DFT results

compound & symmetry & method & result & experimental value \\
\hline
BiInS$_{2}$ & Cmcm & r2SCAN+rVV10 & density 6.53 g/cc; energy relative to the most stable decomposition products 56 meV/atom; energy of cohesion 3.36 eV per atom; density of states at the Fermi energy 0.09 per eV per atom & - \\
SrV$_{2}$O$_{6}$ & C2/m & DFT (r2SCAN) & density 4.02 g/cc; energy relative to the most stable decomposition products 33 meV/atom; energy of cohesion 5.92 eV per atom & - \\
Cs$_{2}$LuGaO$_{4}$ & P1 & DFT (r2SCAN) & density 5.46 g/cc; energy relative to the most stable decomposition products 34 meV/atom; energy of cohesion 4.90 eV per atom & - \\
MoRe$_{3}$B$_{4}$ & P3m1 & DFT (r2SCAN) & density 13.45 g/cc; energy relative to the most stable decomposition products 273 meV/atom; energy of cohesion 6.76 eV per atom; density of states at the Fermi energy 0.54 per eV per atom & - \\
Hf$_{2}$InB$_{2}$ & P-6m2 & DFT (r2SCAN) & density 11.12 g/cc; energy relative to the most stable decomposition products -36 meV/atom; energy of cohesion 6.28 eV per atom; density of states at the Fermi energy 0.23 per eV per atom & - \\
DyScRhAg & F-43m & DFT-PBEsol & density 9.00 g/cc; density of states at the Fermi energy 0.65 per eV per atom & - \\
B$_{2}$P$_{2}$O$_{7}$F$_{2}$ & C2 & DFT (r2SCAN) & density 2.66 g/cc; energy relative to the most stable decomposition products 17 meV/atom; energy of cohesion 5.68 eV per atom & - \\
GeS & C2/m & r2SCAN+D4 & density 3.64 g/cc; energy relative to the most stable decomposition products 32 meV/atom & GeS (amorphous): density 3.31 g/cm³ (red-brown form, specific gravity) \\